## amorphous Al2O3 on monolayer MoS2, Al atom (bonded to 3 O at 1.68 to 1.81 Å and 1 S at 2.41 Å; bonded to the added S; 2.0 Å into the amorphous Al2O3 from the interface) at S on O's site (charge +2; 0.6 Å into the amorphous Al2O3 from the interface) in a stack
HSE06 on HSE06+D3(BJ) geometries results
remark: one small model of the interface; includes a wider rearrangement of the stack; atoms move off their sites
intrinsic-atomic-orbital (IAO) charge of Al (ground state): 1.25 e